Computed values

crystal	space group	case	theory	remark	result
Ra2LaSbO6	R-3	-0.75% uniaxial strain along [11-20]	PBEsol	-	average transverse strain 0.256 %
Mg4TeSe3	Pm-3m	+2% biaxial strain in the (111) plane	HISS	without LO-TO splitting	top zone-centre optical mode 255 1/cm